## hexagonal Ti₂AlN (P6₃/mmc, no. 194), Ti-site Mg (Mg_Ti)
PBEsol on r2SCAN geometries results
remark: not checked against measurements
dissolution energy of Mg with elemental bulk Mg and Ti as reference states: 2.06 eV

## zinc-blende GaP (F-43m), Mg on Ga's site next to a vacancy of P, charge -3, spin 1/2, about Cs symmetry, nucleus: Ga with 3 P at 2.42 to 2.51 Å and 1 Mg at 2.95 Å, with the most spin, mean of 2 alike
PBEsol on HSE06 geometries results
atomic spin population (Voronoi partitioning): 0.183 electrons

## Pbcn TiO₂ (100) slab model (α-PbO₂ prototype, 6 cation layers, no substrate), indexed in a 4.5 × 5.5 × 4.9 Å basis, double-sided HF adsorption, 1 per side per 27 Å² cell
one-shot HSE06 on r2SCAN+rVV10 orbitals and geometries results
remark: not checked against measurements; these methods wrongly put other TiO2 phases below rutile
energy above the bulk rutile polymorph (P42/mnm) plus free HF at 0 K: 52.1 meV per cation
energy of the parent bulk crystal relative to bulk rutile (P42/mnm): -8.7 meV per cation

## hydroxyl-covered (0001) face of alpha-Al₂O₃ bearing 15.3 bridged OH groups per square nanometre, surface O atom (bonded to 2 Al, and to Al of the adsorbate; accepting an H bond from O; level with the adsorbate-free surface's top heavy atom) beside the adsorbed product of the step O-H* + AlMe3 → O-AlMe2* + CH4, surface coverage 0.73 nm⁻²
HSE06 ΔSCF on r2SCAN+rVV10 geometries results
remark: its lab check passed, but had no case like this; the product may have lower forms
XPS chemical shift of O 1s from the substrate component: -0.11 eV

## monoclinic zirconia, complex formed by the O self-interstitial and Zr-site Ti (Oᵢ–Ti_Zr), charge +1, C1 symmetry, atom: the defect's O, with 1 O and 3 Zr as neighbours
r2SCAN results
largest principal self-force constant with all other atoms frozen: 28.7 eV/Å²
intermediate principal value of the onsite force-constant tensor Φii (all other atoms clamped): 13.6 eV/Å²
smallest eigenvalue of the on-site force-constant matrix with all other atoms held fixed: 4.73 eV/Å²

## amorphous indium gallium zinc oxide with an atomic ratio of In:Ga:Zn = 3:1:1, In atom (neighbours O at 2.14, 2.17, 2.25, 2.25 and 2.28 Å; H at 1.84 Å; nearest metal Ga at 3.02 Å; 1.84 Å from the defect) at an O vacancy holding two H (charge +2; as one H on metal and a hydroxyl; the missing O was bonded to 4 In; nearest metals In at 2.1 Å, In at 2.5 Å, In at 2.6 Å, In at 3.1 Å and In at 3.7 Å)
HSE06 on r2SCAN geometries results
remark: such values missed their lab check, which had only other elements; a learned potential made the glass
nuclear quadrupole interaction constant C_Q(¹¹⁵In): -199 MHz
ηQ: 0.37

## amorphous indium gallium zinc oxide with an atomic ratio of In:Ga:Zn = 1:4:1, Ga atom (bonded to 5 O at 1.87 to 2.10 Å), quenched structure 5, no defects
r2SCAN with semicore states results
remark: such values missed their lab check; a learned potential made the glass
gallium-71 quadrupolar coupling C_Q: 16.8 MHz

## Ga-Zn-O in the amorphous phase (Ga:Zn at. ratio 2:1), Zn atom (bonded to 4 O; 3.81 Å from the defect) (the lower in coupling of 2 such) at an O vacancy (charge 0; the missing O was bonded to 2 Ga and 1 Zn; nearest metals Ga at 1.4 Å, Ga at 1.7 Å, Zn at 2.1 Å, Ga at 3.5 Å and Ga at 3.8 Å)
r2SCAN results
remark: such values missed their lab check; a learned potential made the glass; the sign means little, as η is near 1
⁶⁷Zn quadrupolar coupling constant C_Q: -21.6 MHz
ηQ: 0.94

## BN (F-43m), H on N's site, neutral, H relaxed off the site, 1e20 defects/cm³
HSE06 (partly with r2SCAN force constants) + T-matrix and Boltzmann transport results
remark: the same calculation in r2SCAN missed its lab check; from a small supercell, whose images affect the defect strongly; rough, as a distortion around the defect is nearly unstable
κL (300 K, boundary MFP 20 nm): 52.1 W/m·K
κL (300 K, boundary MFP 100 nm): 112 W/m·K
κL (300 K, boundary MFP 1000 nm): 185 W/m·K

## oxygen vacancy in amorphous In–Ga–Sn–O (In:Ga:Sn = 4:1:1), mean over 5 O sites surrounded by 3 In, EF at the conduction-band minimum, referenced to ½O₂
HSE06 results
remark: a learned potential made the glass; not checked against measurements
formation energy in charge state +2: 1.82 eV

## CH2CHO adsorbed on Pt(111)
r2SCAN+rVV10//rev-vdW-DF2 results
remark: the same calculation in rev-vdW-DF2 missed its lab check
ΔE_form with CH₄, H₂O and H₂ gases as the energy reference: 2.30 eV

## HfZrO4 (Pc), N on O's site next to Y on Hf's site, polar orthorhombic phase, Hf and Zr in alternate (001) planes, charge 0, on the O site with 2 Zr at 2.04 to 2.16 Å and 1 Hf at 2.13 Å, atom: Zr with 6 O at 2.06 to 2.25 Å and 1 N at 2.15 Å, 2.2 Å from the defect
PBEsol ΔSCF on r2SCAN geometries results
remark: such values missed their lab check, which had only other elements
ΔBE(Zr 3d) vs. defect-free bulk: -0.31 eV

## zinc-blende ZnS(110) with 1 ML of H₂S (one per surface Zn), one-third dissociated into SH and H, band of the bend of SH bonded to Hf and Zn (the 4th highest in wavenumber of 4 such; one mode per cell) at the reacting site after the step S-H* + HfCl4 → S-HfCl3* + HCl, supercell cross-section 1.2 nm²
PBEsol results
remark: the product may have lower forms; less sure, as it couples to atoms that were held
harmonic vibrational wavenumber ν̃: 386 cm⁻¹

## intermediate of the gas-phase reaction Hf(CH3O)3Cp + cyclo[NHSiH2NHSiH2] → Hf(NHSiH2NHSiH2OCH3)(CH3O)2Cp, singlet, with both the old and the new bonds, off the path; second reactant: a molecular model of a silazane ring of two Si; surface modeled: silicon nitride
ωB97M-V//ωB97X-D3(BJ) results
remark: not checked against measurements; a structure keeps a stray imaginary mode
ΔH_298 with respect to the isolated reactants: -90.1 kJ mol⁻¹

## cubic MgZn₃Se₄ (P-43m, no. 215), Mg-site Mo (Mo_Mg), ordered alloy
r2SCAN results
nearest-neighbour Mo–Se distance, charge state +2: 2.45 Å
off-center displacement of Mo (charge state +2): 0.01 Å
nearest-neighbour Mo–Se distance, charge state +1: 2.51 Å
off-center displacement of Mo (charge state +1): 0.16 Å
nearest-neighbour Mo–Se distance, charge state 0: 2.58 Å
off-center displacement of Mo (charge state 0): 0.00 Å

## amorphous Zn2SiO4, reaction Zn-O + CH3OH → Zn-OCH3 + H-O of one molecule with one Zn-O bond, at one 2.01 Å bond picked as typical, with the attacked Zn bonded to 4 O, and the leaving O to 1 Si and 3 Zn at angles of 95°, 123° and 135° to the bond, with the molecule beside it, before it reacts
r2SCAN+rVV10 results
remark: a learned potential made the glass; other bonds change too
net atomic charge on the attacked Zn (Bader): 1.32 e
net Bader charge on the departing O: -1.49 e
Bader charge of the molecule-derived O: -1.22 e
Bader charge on the transferred H atom: 0.64 e

## t-hafnium oxide, Hf-site Ni (Ni_Hf), chemical potentials referenced to the elemental phases
r2SCAN with HSE06 band edges results
remark: not checked against measurements
defect formation energy at mid-gap: 7.76 eV
q minimizing the formation energy E_f(q) at EF = Eg/2 above the VBM: -2 e

## bare NiSi(010), in the setting Pnma, whose b is the shortest axis, C atom (bonded to H, 2 C and Ru, and to Ni of the surface) of intact adsorbed RuCp2, coverage 0.89 per nm²
r2SCAN ΔSCF on r2SCAN+rVV10 geometries results
remark: not checked against measurements; the thin slab distorts; the surface is metastable, as it has a lower form; partly dissociated, with a bond stretched by over 18%
C 1s CLS (reference: C bonded to H, 2 C and Ru in RuCp2 gas, adsorbate-free surface WF added): -0.69 eV
initial-state part of the C 1s shift (relative to C bonded to H, 2 C and Ru in gaseous RuCp2, after adding the adsorbate-free surface's work function): 1.93 eV
final-state (screening) part of the C 1s shift (relative to C bonded to H, 2 C and Ru in gaseous RuCp2, after adding the adsorbate-free surface's work function): -2.62 eV

## H-terminated Si(110) (one H per surface Si) after addition of 4.8 HCl per nm², recoil ejection of H from the surface, 4.299 eV primary knock-on atom H, 0.81 Å deeper than the outermost atom, 1 H–Si bond to the slab, directed along the normal toward vacuum, 1.25 nm² cell, 0 K, one simulation
r2SCAN molecular dynamics results
vertical rise Δz of H at 1.92 fs: 0.54 Å
vertical rise Δz of H at 4.11 fs: 1.06 Å
vertical rise Δz of H at 6.99 fs: 1.56 Å
vertical rise Δz of H at 11.06 fs: 2.01 Å
vertical rise Δz of H at 18.39 fs: 2.56 Å
vertical rise Δz of H at 25.87 fs: 3.03 Å

## siloxane-terminated α-quartz SiO₂(0001), band of the rock of CH3 bonded to Si (mixed with the antisymmetric Si-C stretch of CH3 bonded to Si; the 3rd highest in wavenumber of 3 such; 2 modes per cell) at the reacting site after the step SiMe3(NMe2) → SiMe3* + NMe2*, supercell cross-section 1.4 nm²
r2SCAN+rVV10 results
remark: the product may have lower forms
participation of the named motion in the band: 74 %

## amorphous InGaZnO4 with 6.9 OH per nm², C atom (bonded to 2 H, N and C; C-N 1.45 Å, C-C 1.53 Å; one of 2 alike) of intact adsorbed SiH2(NEt2)2, coverage 0.43 per nm²
HSE06 ΔSCF on r2SCAN+rVV10 geometries results
remark: not checked against measurements; one small patch, and a learned potential made the glass; the surface is metastable, as it has a lower form; at best metastable, as a reacted form is lower; a bond of the surface opens
C 1s BE shift vs. the C bonded to C, N and 2 H in bis(diethylamino)silane vapour: -0.94 eV

## the reaction Co(CH2CHCH2)(CO)3* → Co(CO)3* + CH2CHCH2* on Si-terminated CoSi2(111) precovered with 6.1 I per nm², 1.49 nm² cell
rev-vdW-DF2 results
remark: the barrier may be far too high, as the path may not begin at the reactant's lowest pose; the layer rearranges into a higher form than its reference, and a lower one may exist; the search may have missed a lower arrangement of the layer; a lower path may have been missed
Co-C bond length in the transition state (breaking bond): 2.58 Å
magnitude of the imaginary vibrational wavenumber at the saddle point, slab kept rigid: 48 cm⁻¹
transition-state net Bader charge of the adsorbate: -1.30 e
ZPE correction to the forward barrier: -0.10 eV

## zinc-blende GeSi (F-43m, no. 216), Ge-site O (O_Ge), ordered approximant, uncharged defect, oxygen relaxed out of the substitutional site, much like a close vacancy–interstitial pair
r2SCAN + T-matrix results
remark: not checked against measurements; the real, disordered material conducts heat much less well
first (lowest) phonon-scattering resonance frequency, from phase shifts, whether sharp or broad: 2.1 THz

## cubic PtAl₂ (platinum dialuminide) (Fm-3m, no. 225), Al-site Nb (Nb_Al), Δμi ≤ 0 and vacancy E_f ≥ 0 as the only bounds on the rich limits, no limits from other compounds
optB86b-vdW on r2SCAN geometries results
remark: not checked against measurements
heat of solution of bulk niobium at the Pt-rich limit: 0.21 eV
heat of solution of bulk niobium at the Al-rich limit: 1.54 eV

## reaction AlH3(N(CH3)3)* → AlH2(N(CH3)3)* + H* on Al-terminated Al3Ti(110) precovered with 6.4 I per nm², cell cross-section 1.4 nm^2
rev-vdW-DF2 results
remark: this method missed its lab check on clean surfaces' barriers; the layer has a lower arrangement that the search missed; any barrier to entering the layer is left out
transition-state energy referenced to the vapor-phase reactant: -1.07 eV

## cubic NiSi₂ (nickel disilicide) (Fm-3m, no. 225), vacancy-assisted Sb migration, replacing silicon, with a silicon-site vacancy as its partner
r2SCAN results
remark: not checked against measurements; an upper bound; activation energies built on it missed their lab check
Em (3D): 1.58 eV
energy of the highest solute–vacancy exchange transition state above the lowest-energy solute–vacancy pair: 1.16 eV

## amorphous In-Zn oxide (In:Zn = 5:1), O atom (bonded to 4 In; 2.82 Å from the defect) at an O vacancy holding one H (charge -1; as H on metal; the missing O was bonded to 3 In; nearest metals In at 1.8 Å, In at 2.1 Å, In at 2.4 Å, In at 3.4 Å and In at 3.6 Å)
LAK on r2SCAN geometries results
remark: such values missed their lab check; a learned potential made the glass; it may ionize in a larger cell; metals trap two of the electrons, and in HSE06 such forms are almost never as stable as charge +1
¹⁷O NMR quadrupolar coupling parameter C_Q: 1.97 MHz

## perovskite BaZrO3 with 4 Hf for Zr in 8 formula units, one quasi-random cell, stress-free, space group P2/m, pseudocubic axes a ≤ b ≤ c
LDA results
remark: the same calculation in PBEsol on the r2SCAN+rVV10 structure missed its lab check; its symmetry isn't settled
clamped-ion permittivity ε∞,a: 4.82
high-frequency relative permittivity ε∞ in the b direction: 4.82
high-frequency relative permittivity parallel to the c axis: 4.87

## β-ZrF4(100) with one added ZrF4 unit, reaction Zr(OiPr)4* → Zr(OiPr)4(g) at the added Zr atom (originally bonded to 6 F), 1.54 nm² cell
r2SCAN+rVV10 results
remark: not checked against measurements; a state may be metastable
desorption energy of the etching product: 3.40 eV

## cubic RuSi (ruthenium monosilicide) (Pm-3m, no. 221), one-dimensional strain normal to (110), laterally clamped
RPBE results
remark: past the first instability in r2SCAN
true stress in tension at 9% strain: 23.6 GPa
true stress in tension at 12% strain: 27.8 GPa
true stress in tension at 15% strain: 30.5 GPa
true stress in tension at 18% strain: 31.9 GPa
true stress in tension at 21% strain: 32.5 GPa
true stress in tension at 24% strain: 32.3 GPa

## rock-salt-structured BaO with Ba-site Mg substitution (2 in 16 f.u.), 1 SQS cell, stress = 0
HSE06 on r2SCAN+rVV10 geometries results
remark: not checked against measurements
energy relative to 0.875 rock-salt BaO + 0.125 rock-salt MgO: 183.7 meV per formula unit

## amorphous indium gallium zinc oxide with an atomic ratio of In:Ga:Zn = 2:1:3, H atom (of a hydroxyl; nearest O at 0.967 and 2.56 Å; its O has Zn at 2.05 Å (which has 4 O), Zn at 2.13 Å (4 O), In at 2.29 Å (6 O)) at interstitial H (charge -1; as a hydroxyl; nearest metals Zn at 2.5 Å, Zn at 2.6 Å, In at 2.8 Å, Ga at 3.0 Å and In at 3.2 Å)
HSE06 on r2SCAN geometries results
remark: such values missed their lab check, which had only other elements; a learned potential made the glass; it may ionize in a larger cell; metals trap two of the electrons, and in HSE06 such forms are almost never as stable as charge +1; includes a lasting rearrangement of the glass
C_Q(²H): 0.303 MHz
ηQ: 0.03